AcH2 in Fm-3m, neutral H vacancy, 48-atom cell | PBEsol | electronic density of states near the Fermi level (within about 0.4 eV) 0.324 states/eV per atom
baddeleyite TiO2 (100), 9.4 Å slab | r2SCAN | computed smallest valence-to-conduction band gap at the same k-point 2.772 eV [experimental value: bulk TiO2 (anatase, I41/amd): smallest direct gap 3.5 eV]
MoGeSi in I4mm, #107, Al incorporated on the Si sublattice, 1 of 9 replaced | MACE-MPA-0 (machine-learned potential) | substitutional energy 0.02 eV
LaYO3 in P3m1, (11-20) surface, 7.6 Å film | PBE0@PBE | VBM depth below vacuum 5.75 eV
AlGaInP3 in P3m1, #156, Hg incorporated on the In sublattice, 1 of 4 replaced | HSEsol | computed largest E_g near the Fermi energy 1.481 eV | computed ε(lowest unoccupied) − ε(highest occupied) 0.000 eV
B2 RbBr (110), 14.4 Å slab | PBE+D3 | electron affinity 1.53 eV
orthorhombic CoP (100), 10.0 Å slab | PBEsol | surface formation energy 2.33 J m-2
orthorhombic BaI2 in Pnma, Se substituting for I (3-fold site), 12.5% Se | PBE | a-axis length 8.864 Å | lattice parameter b 5.456 Å | c-axis length 11.03 Å | average distance from the impurity site to the 3 nearest atoms 3.212 Å | ΔV/V (per-atom volumes) 1.101 %
MgLa3, slab model of the (111) surface, approx. thickness 9 Å, Ti instead of the outermost La | PBEsol | computed VBM–CBM gap 0.00 eV
ZrTiN2 in P-6m2 | LDA | electronic density of states near the Fermi level (within about 0.2 eV) 0.289 states/eV per atom
MoNbCN (11-20) in P3m1, #156, 4.4 Å slab | PBE | electronic density of states near the Fermi level (within about 0.2 eV) 0.444 states/eV per atom
SnO, 2D form | PBE | electron affinity 2.35 eV